Calculated properties

We ran r2SCAN+rVV10 on one barium and one palladium atom with their lattice sites swapped in BaPdS2 in Cmcm, no. 63 (charge: 0) (remark: ends as another defect, in which an exchanged atom lies far from the site that it was given) and found that its formation energy of a close antisite pair is 2.39 eV.

When a neutral missing Mg atom in SrMg(SO4)2 in R-3, no. 148 (under magnesium-rich conditions) is calculated with r2SCAN, the unrelaxed defect formation energy is 11.67 eV and the change in total magnetic moment is 2 Bohr magnetons.

We ran r2SCAN on the (010) facet of CsSbO2 in C2/c, no. 15 (top layer Cs, then Sb) and found that its displacement of surface cesium atoms away from the middle of the slab is -0.07 Å.

When the (100) facet of β′-Ni2TiAl (top layer 2 Ni, then TiAl) is calculated with r2SCAN, the E_vac − EF is 4.59 eV.